DFT results

Within r²SCAN, a substitutional tantalum impurity at the tin site next to a substitutional zinc impurity at the tin site in rutile SnO2 (in the q = -1 charge state) is found to have an average Bader charge of 2 Sn atoms 4.5 Å from the defect center of 2.57 e, a Bader charge of one Sn atom 4.7 Å from the defect center of 2.58 e and a Bader charge of one Sn atom 4.9 Å from the defect center of 2.58 e. Within HSE, a substitutional tungsten impurity at the gallium site in beta-Ga2O3 (Ga site with O coordination number 6 and average bond distance 2.00 Å, supercell moment 0 μB for charge +3, 1 μB for charge +2) is found to have a ΔQ in the one-dimensional configuration coordinate diagram (+3/+2) of 2.18 amu^½ Å and a maximum atomic displacement between charge states +3 and +2 of 0.12 angstrom. Within HSE06 + Boltzmann transport with a constant mean free path, γ-ZrNiH3 (at the r2SCAN equilibrium geometry, lattice constants ordered a < c < b) (remark: not checked against measurements) is found to have an orbital MR (B ⊥ I, Bλ = 100 T nm, three-axis average) of 0.54 %, an orbital MR (B ⊥ I, Bλ = 1000 T nm, three-axis average) of 20 %, an orbital contribution to the longitudinal magnetoresistance at Bλ = 100 T nm, averaged over x, y and z of 0.14 % and an orbital contribution to the longitudinal magnetoresistance at Bλ = 1000 T nm, averaged over x, y and z of 5.9 %. the gas-phase ligand exchange ZnCl2 + AlH3 → ZnHCl + AlH2Cl was studied in PBE0-D3(BJ)//ωB97X-D3(BJ) (remark: not checked against measurements), where its ΔrH(298 K) equals -52.2 kJ/mol. the gas-phase reaction Cu(acac)2 → Cu(CH3C(O)CHCO)(acac) + CH3 (acac: acetylacetonate) was studied in r2SCAN-D4//PBE0-D3(BJ) (remark: not checked against measurements), where its ΔrH(298 K) equals 292.0 kJ/mol. Within LAK with a full core hole on r2SCAN geometries, an O atom (neighbours Ga at 1.84 Å (which has 4 O), Zn at 2.01 Å (3 O), Zn at 2.10 Å (4 O), In at 2.21 Å (6 O); 3.74 Å from the defect) at an O vacancy (charge +2; the missing O was bonded to 3 In and 1 Zn; nearest metals In at 2.1 Å, In at 2.2 Å, Zn at 2.4 Å, In at 2.8 Å and Zn at 3.5 Å) in amorphous oxide with a metal composition of In:Ga:Zn = 1:1:2 (broadening = 1 eV, energy calibrated to expt. ZnO peak) (remark: such values missed their lab check; a learned potential made the glass; includes a lasting rearrangement of the glass) is found to have a leading-edge position of the O K-edge XAS at σ_abs = 0.25 Mb of 532.21 eV, a center of mass of the O K-edge XAS spectrum between 528 and 548 eV of 538.49 eV, a position of the 1st of 4 absorption peaks at the O K edge of 535.6 eV, an O K-edge NEXAFS peak energy (2nd peak out of 4) of 538.5 eV, an O K-edge absorption peak energy (3rd of 4 peaks) of 543.3 eV and a location of the 4th of 4 maxima in the O K-edge absorption cross-section of 546.3 eV. Within LAK on r2SCAN geometries, a Zn atom (bonded to 4 O; 3.91 Å from the defect) at an O vacancy holding one H (charge -1; as H on metal; the missing O was bonded to 3 In and 1 Ga; nearest metals Ga at 1.6 Å, In at 2.2 Å, In at 2.4 Å, In at 2.5 Å and Ga at 3.4 Å) in amorphous In-Ga-Zn oxide (In:Ga:Zn = 2:1:2) (remark: such values missed their lab check; a learned potential made the glass; it may ionize in a larger cell; metals trap two of the electrons, and in HSE06 such forms are almost never as stable as charge +1; includes a lasting rearrangement of the glass) is found to have a ⁶⁷Zn quadrupole coupling C_Q (eQV_zz/h) of 19.5 MHz. an unsupported (001) nanosheet comprising 6 cationic layers of m-Hf0.5Zr0.5O2 (P21/c) (plane-by-plane Hf/Zr alternation, 1 × (3 O exchanged for 2 N) per surface, cell area 27 Å²) was studied in r2SCAN+rVV10 (remark: not checked against measurements), where its mean bond length of N bound to 4 cations (inside the film) equals 2.11 Å and its mean Bader charge of N bound to 4 cations (inside the film) equals -1.64 e. An In atom (with a share of the trapped electrons; neighbours O at 2.14, 2.18, 2.23 and 2.35 Å; nearest metal Ga at 2.70 Å; 3.79 Å from the defect) at an O vacancy holding one H (charge -1; as H on metal; the missing O was bonded to 1 In and 2 Ga; nearest metals Ga at 1.8 Å, In at 2.0 Å, Ga at 2.7 Å, Ga at 3.0 Å and Ga at 3.5 Å) in amorphous In-Ga oxide (In:Ga = 3:1) was studied in r²SCAN (remark: such values missed their lab check, which had only other elements; a learned potential made the glass; it may ionize in a larger cell; metals trap two of the electrons, and in HSE06 such forms are almost never as stable as charge +1; the sign means little, as η is near 1), where its C_Q (e²qQ/h) of ¹¹⁵In equals 318 MHz and its asymmetry ηQ of the quadrupole coupling tensor equals 0.86. Interstitial Fe in zinc-blende GeSi [F-43m] was studied in DD-RSH-CAM (remark: a lower state may be missing; a charge may not be stable; this method missed its lab check), where its most positive thermodynamically stable charge state equals 2 e. the aqueous cleavage of the Si-O bond of Si(OSi(OH)3)F2-OSi(OH)3 (a cluster model of SiO2) by HF with H3O⁺ (3 additional explicit water molecules, 1 M preassociated etchant, associative pathway) was studied in B3LYP-D4/C-PCM (remark: this method missed its lab check), where its increase in Gibbs energy at 25 °C across the pair of points setting the barrier in ωB97M-V equals 32.4 kJ/mol. gaseous SbOCl2 (name: dichlorooxoantimony) was studied in ωB97X-D3(BJ), where its vibrational zero-point energy equals 0.112 eV. Within rev-vdW-DF2//r2SCAN+rVV10, the reaction N-H* + Ru(tmm)(CO)3 → N-Ru(CO)3(tmm·H)* (Ru(tmm)(CO)3 = tricarbonyl(trimethylenemethane)ruthenium) at a full inhibitor layer of trichloro(propyl)silane (bound by Si(nPr)Cl3 + H* → SiC3H7Cl2* + HCl; 2.6 per nm²) on amorphous Si3N4 with 4.3 NH2 and 4.3 NH per nm² (1.16 nm² cell) (remark: not checked against measurements; a higher saddle may lie on the way; from a constrained structure, not a true saddle; its edge-sharing tetrahedra may be unusually reactive; one patch of a glass that a learned potential made; the slab has a lower form) is found to have a saddle-point energy relative to the isolated reactants of 2.38 eV, an activation energy from the adsorbed state of 2.93 eV and an increase in TS energy caused by the inhibitor, relative to the uninhibited surface, each at its best site of 1.99 eV. Within ωB97M-V//ωB97X-D3(BJ), the gas-phase dissociation BCl3(SMe2)⁻ (in loosely held pieces) → BCl2(SMe2) + Cl⁻ (remark: not checked against measurements) is found to have an energy change on dissociation at 0 K of 2.04 eV. Within r2SCAN with half a core hole, an O atom (of a hydroxyl; neighbours Zn at 2.08 Å (which has 5 O), Zn at 2.11 Å (4 O), In at 2.19 Å (5 O); H at 0.975 Å; 0.98 Å from the defect) at interstitial H (charge +1; as a hydroxyl; nearest metals Zn at 2.5 Å, Zn at 2.5 Å, In at 2.7 Å, Ga at 3.0 Å and Ga at 3.0 Å) in amorphous InGaZnO4 cooled from the melt at 270 K/ps (remark: such values missed their lab check; a learned potential made the glass) is found to have an O K-edge NEXAFS onset shift referenced to the same atom without the defect of 2.55 eV and an O K-edge NEXAFS centroid shift referenced to the same atom without the defect of 1.15 eV. Within ωB97X-D3(BJ), the gas-phase abstraction RhF6 + H → RhF5 + HF is found to have an internuclear separation of the reacting Rh–F bond in the first reactant of 1.81 angstrom, a Mayer bond order of the reacting Rh-F bond in the first reactant of 0.90 and a Hirshfeld partial charge on the Rh atom of the first reactant of 1.05 e. one Hf atom on substrate-free graphene with a V6 hole (one C6 ring removed) and one H attached to each of its 6 rim atoms was studied in r2SCAN+rVV10 (remark: not checked against measurements; a trap on the path costs more to leave), where its penetration barrier through the sheet from the landing site equals 0.71 eV. Within LDA, tetragonal (P42/nmc) HfO2 with Te on 3.12% of the cation sites (stress-free, one quasi-random Hf31TeO64 cell) (remark: not checked against measurements) is found to have a min(apc, bpc, cpc) of 5.013 angstrom, a median of the three pseudocubic lattice parameters of 5.013 angstrom and a longest pseudocubic lattice parameter of 5.110 angstrom. the gas-phase dissociative ionization e⁻ + BHBr2 → BBr2 + H⁺ + 2 e⁻ was studied in ωB97M-V//ωB97X-D3(BJ) (remark: not checked against measurements), where its minimum energy thermochemically required for the reaction at 0 K equals 17.92 eV. A substitutional carbon impurity at the aluminum site next to a vacancy on the aluminum sublattice in α-Al2O3 (charge +1, spin 3/2, about C1 symmetry, nucleus: Al with 6 O at 1.83 to 1.98 Å, 1.87 Å from the atom with the most spin) was studied in HSE (remark: a state with opposed spins is lower; the ground state is unsure), where its ²⁷Al CQ equals -2.80 MHz, its asymmetry of the EFG tensor equals 0.39, its Voronoi atomic spin population ρ equals -0.008 electrons, its local s-channel spin population (PAW-sphere projection) equals -0.003 electrons, its spin-up minus spin-down p occupation in the atom's PAW sphere equals -0.005 electrons and its d-orbital spin population in the atom's PAW sphere equals -0.001 electrons. Within r²SCAN, diffusion of the Zr_Ti-V_Ti complex in delta-TiN (path: the lowest for long-range travel) (remark: not checked against measurements) is found to have a migration energy of 4.52 eV, a migration volume ΔVm = ∂Em/∂P of 3.9 Å³, a strain derivative of the migration barrier for biaxial strain in the (001) plane (tensile positive), minimum over orientations of -315 meV/%, a dE_m/dε for in-plane biaxial strain, (001) plane (ε > 0 in tension, max. over orientations) of -12 meV/%, a lowest (signed) strain coefficient of the migration energy among orientations, under uniaxial tension along [100] of -129 meV/% and a (∂Em/∂ε)_max over orientations, uniaxial stress along [100], tension positive of 120 meV/%. Within r2SCAN + T-matrix and Boltzmann transport, a substitutional hydrogen impurity at the nitrogen site in hexagonal InN (q = +2, without phonon-carrier scattering, orientational average) (remark: this method missed its lab check on dopants that give free carriers; the defect's scattering is probably a little low; rough, as an atom is too loosely held to be harmonic) is found to have a lattice thermal conductivity κL (300 K, 1e17 defects/cm³) of 117 W/(m K), a phonon heat conductivity for 1 × 10¹⁸ defects per cubic centimetre at 300 K of 112 W/(m K), a lattice thermal conductivity κl (300 K, 1e19 defects/cm³) of 85.5 W/(m K), a lattice thermal conductivity at 300 K for a defect concentration of 1 × 10²⁰ cm⁻³ of 39.0 W/(m K) and a phonon heat conductivity for 1 × 10²¹ defects per cubic centimeter at 300 K of 12.9 W/(m K). wurtzite-type AlN with indium substituted on 41.7% of the cation sites (zero external stress, random alloy modelled by one Al28In20N48 SQS) was studied in r2SCAN+rVV10, where its effective coordination number of Al equals 4.0, its average bond length of Al equals 1.914 angstrom, its effective coordination number of In equals 4.0, its average bond length of In equals 2.131 angstrom, its effective coordination number of N equals 3.6 and its average bond length of N equals 1.972 angstrom. H at an interstitial site in amorphous In-Ga oxide (In:Ga = 1:1 at. ratio) (charge +1, hydroxyl O bonded to Ga at 1.88 and 2.12 Å and In at 2.39 Å, next O at 1.64 Å from H) was studied in r²SCAN (remark: a learned potential made the glass; this method's wavenumbers just missed their lab check), where its harmonic O-H stretching frequency equals 3034 cm-1, its O–H distance equals 0.999 angstrom and its H Bader charge equals 0.62 e. the formation of Mo(SiH3)2(CO)5 from Mo(CO)5 and Si2H6 by gas-phase oxidative addition was studied in ωB97X-D3(BJ), where its Hirshfeld partial charge on the Mo atom of the first reactant equals 0.27 e, its length of the reacting Si–Si bond in the second reactant equals 2.33 angstrom, its order of the reacting silicon-silicon bond in the second reactant from Mayer analysis equals 0.95 and its Hirshfeld partial charge on Si at the reaction site of the second reactant equals 0.2 e. Within r2SCAN ΔSCF on r2SCAN+rVV10 geometries, a surface O atom (bonded to Hf, and to Hf of the adsorbate; accepting an H bond from O; level with the adsorbate-free surface's top heavy atom) beside the adsorbed product of the step O-H* + HfCp2Me2 → O-Hf(C5H5)2Me* + CH4 on surface-hydroxylated m-HfO2(-111) (2.3 OH_t and 2.3 OH_br per nm²) (surface coverage 0.76 nm⁻²) (remark: its lab check passed, but had no case like this; the product may have lower forms) is found to have a BE(O 1s) relative to E_vac of the surface prior to adsorption (single-line experimental calibration) of 534.60 eV, an O 1s core-level shift with respect to the substrate line of -0.60 eV, an O 1s XPS shift due to initial-state effects, measured from the substrate's own peak of -0.60 eV and a ΔBE_final(O 1s) vs. substrate peak of 0.00 eV. Within transition-state theory on rev-vdW-DF2//r2SCAN+rVV10, isopropanol adsorbed on methylated amorphous SiO2 (a model of SiOCH), with 2.8 Si-CH3 and 1.4 OH per nm² (1.45 nm² cell, gas at 10 Pa) (remark: not checked against measurements; one patch of a glass that a learned potential made; the slab may have a lower form) is found to have a log10 of the fractional coverage of physisorbed or chemisorbed intact molecules in equilibrium with the gas at 250 °C, not counting reactions of -6.0. one Sn adatom on unsupported puckered single-layer SnSe was studied in HSE (remark: such sites, shapes and spins missed their lab check), where its M_tot (spin only, q = +2) equals 0.0 μ_B, its M_tot (spin only, q = +1) equals 1 μ_B, its M_tot (spin only, q = 0) equals 0.0 μ_B, its M_tot (spin only, q = -1) equals 1 μ_B and its M_tot (spin only, q = -2) equals 0.0 μ_B. the gas-phase reaction SnCl4(NHMe2) → SnCl4 + HNMe2 was studied in a collision-limit estimate on CCSD(T)//PBE0-D3(BJ) (remark: not checked against measurements), where its log10 of the upper limit to the high-pressure-limit rate constant (s⁻¹) at 200 °C equals 9.3, its log10 of the upper limit to the high-pressure-limit rate constant (s⁻¹) at 300 °C equals 10.8 and its log10 of the upper limit to the high-pressure-limit rate constant (s⁻¹) at 400 °C equals 11.9. wurtzite-structure AlN containing 16.7 at.% magnesium and 16.7 at.% germanium relative to total cations (zero external stress, random alloy modelled by one Al32Mg8Ge8N48 SQS) was studied in r2SCAN+rVV10, where its effective coordination number of N equals 3.8 and its average bond length of N equals 1.902 angstrom. CH3CHOH adsorbed on the Rh(111) surface precovered with 6.0 × 10^14 Cl atoms/cm² (cell cross-section 1.01 nm^2) was studied in RPBE//rev-vdW-DF2 (remark: the same calculation in rev-vdW-DF2 missed its lab check on clean surfaces), where its reaction energy to form it from the gases CH4, H2O and H2 equals 2.79 eV and its adsorption energy relative to that on the clean surface (positive = destabilized) equals 0.32 eV. Within rev-vdW-DF2, the reaction Ru(acac)3* → Ru(acac)2* + acac* on Ru(10-11) (acac: acetylacetonate) is found to have a dTS(Ru-O), breaking bond of 2.78 angstrom, an imaginary frequency of the transition state (magnitude, rigid slab) of 72 cm-1, a net adsorbate charge at the transition state from Bader analysis of -1.85 e and a ZPE correction to the forward barrier of 0.00 eV.